Computed values

Q: What does rev-vdW-DF2//r2SCAN+rVV10 give for the reaction Y-O-H* + Hf(NMe2)4 → Y-O-Hf(NMe2)3* + HNMe2 (next cycle's ligand exchange; following O-H* + YCp3 → O-Y(C5H5)2* + CpH and then O-Y(C5H5)2* + H2O → O-Y(C5H5)(OH)* + CpH and then O-Y(C5H5)(OH)* + H2O → O-Y(OH)2* + CpH; the grafted Y is bonded to three O and one OH of the surface) on OH-terminated α-cristobalite SiO2(101), 4.9 single SiOH/nm² (A = 1.63 nm² per surface cell) (remark: r2SCAN+rVV10 missed its lab check on barriers; a barrierless path may exist; a lower path may exist; a surface group had already gained or lost an atom, unlike in the equation; the reference surface relaxed to a lower form; the starting fragment isn't quite the equation's)?
A: The activation barrier (from the adsorbed state) is 0.19 eV, the transition-state energy (relative to the separated reactants) is -1.23 eV and the reverse barrier (from the adsorbed products) is 0.92 eV.